DFT results

PBEsol+SOC gives LaAuZn2Ga [I-4m2, No. 119] a computed energy gap of 0.00 eV.
optB88-vdW gives Hf4ZrS9Te [P3m1, No. 156] (ε_[11-20] = -1.5%, uniaxial) a cell volume per atom of 22.6 Å³ per atom.
PBEsol predicts that Pd2Co5NiGe4 [Fmm2, No. 42] has an average DOS within approximately ±0.4 eV of the Fermi level of 1.005 states/eV per atom, a degree of spin polarisation around EF of -59.66 %, an arithmetic mean of the Voigt and Reuss shear moduli of 39.66 GPa, a Hill-averaged Young's modulus of 111.0 GPa, a largest on-site spin moment of 1.000 Bohr magnetons and a VRH Poisson's ratio of 0.400.
PET-OMat-S (machine-learned potential) predicts that vanadium tetraphosphide (VP4) [C2/c, No. 15] (-1.6% biaxial strain parallel to (100)) (remark: without LO-TO splitting) has an ω_max(Γ) of 476 cm-1.
DD-RSH-CAM gives ordered Ga0.5Al0.5N [Pmmn, No. 59] ([010], [001] shear strain component = +3%) a computed energy gap of 4.07 eV.
rVV10 predicts that CuPbSeTe [Pmn2_1, No. 31] has a frequency of the lowest Γ-point optical mode (negative values denote imaginary frequencies) of 19.43 cm-1.
PBEsol gives LaCo3Pd2 [Cmmm] (remark: without LO-TO splitting) an ω_max(Γ) of 303 cm-1.
HSE06 gives Ga5N2P3 [Imm2, No. 44] a computed energy gap of 0.83 eV.
HSE06 predicts that Sc4P3Se [Pm-3m] has an average DOS within approximately ±0.2 eV of the Fermi level of 0.172 states/eV per atom.
PBEsol gives CaPdAlSi2 [I-4m2, No. 119] (+3.6% biaxial strain parallel to (100)) a frequency of the lowest Γ-point optical mode (negative values denote imaginary frequencies) of 75.40 cm-1.
PBEsol gives IrCuSn4 [P4/mmm] a bulk modulus B0 of 97 GPa.
HSE06 gives HfV2O [Cmmm, No. 65] (remark: doubtful: it relaxed to a cell whose proportions differ from the given one's by over 8%) a formation enthalpy of -1.15 eV per atom.